vdW-DF-cx gives CaZn4S4Se (R3m) a mean atomic volume of 22 Å³/atom.
GGA-PBEsol predicts that Zn$_{3}$PI$_{3}$ (Pm, no. 6) has a transverse acoustic velocity v$_{T}$ in polycrystalline form of 1.770 km/s and a Debye temperature (elastic) of 191.0 K.
HSE gives ZnRh$_{2}$Si (P4/mmm, no. 123) a lowest zone-center optical phonon frequency (negative if imaginary) of 88.10 cm⁻¹.
vdW-DF2 gives Mg2RuIn (P63/mmc) a mean atomic volume of 21 Å³/atom.
r²SCAN gives ordered Cd$_{0.6}$Mg$_{0.4}$S (R3m, no. 160) a mean atomic volume of 24 Å³/atom.
HSE gives InZnF3 (Pm-3m) a mean atomic volume of 14 Å³/atom.
PET-MAD-S 1.6 (machine-learned potential) gives In$_{3}$CuAgLa (P$\bar{6}$m2, no. 187) a lowest zone-center optical phonon frequency (negative if imaginary) of 49.48 cm⁻¹.
LDA predicts that AlPS$_{2}$Se$_{2}$ (P1, no. 1) (remark: doubtful) has a hole effective mass (harmonic mean over directions) of 0.745 mₑ.
r2SCANh gives KRbCsP (F$\bar{4}$3m, no. 216) a calculated min. direct gap of 2.104 eV.
r2SCAN+rVV10 gives Ni$_{2}$Au$_{4}$Ti$_{2}$B (I4/mmm, no. 139) a DOS within ~0.2 eV of E$_{F}$ of 0.891 states/eV per atom, a degree of spin polarisation around E$_{F}$ of 14.02 % and a highest spin magnetic moment among all atomic sites of 1.219 Bohr magnetons.
AM05 gives Cd$_{4}$MgSe$_{3}$Te$_{2}$ (R3m, no. 160) a CBM effective mass of 0.08 mₑ.
HSE gives Ag10PtAu (Fmmm) a DOS within ~0.4 eV of E$_{F}$ of 0.232 states/eV per atom.
GFN1-xTB (tight binding) gives Ga$_{6}$InAs$_{7}$ (I$\bar{4}$m2, no. 119) (remark: without LO-TO splitting) a highest phonon wavenumber at q = 0 (without LO–TO splitting) of 256 cm⁻¹.
r²SCAN gives ordered PbSi$_{0.25}$Ge$_{0.75}$ (P3m1, no. 156) an a-axis lattice constant of 4.445 Å, a cell parameter along the c axis of 14.65 Å, a calculated density of 7.119 g/cc, a mean nearest-neighbour distance of 2.654 Å, a minimum distance from Ge to its nearest neighbors of 2.422 Å and a longest center-to-vertex distance in the Ge coordination polyhedron of 2.766 Å.
PET-OMat-S (machine-learned potential) gives Y2Se2S (P-1) a transverse acoustic velocity v$_{T}$ in polycrystalline form of 2.541 km/s and a Debye temperature (elastic) of 275.9 K.
Stillinger-Weber (force field) gives Hg2STe (Pmn21) (at 1.5 GPa) a mean atomic volume of 28 Å³/atom.